Computed values

r2SCAN+rVV10 gives rhombohedral TaAsS2 (R-3m) a density of 6.39 g/cm³, an energy above competing phases of 22 meV/atom, a cohesive energy of 5.27 eV/atom and a states at Fermi level of 0.53 per eV per atom.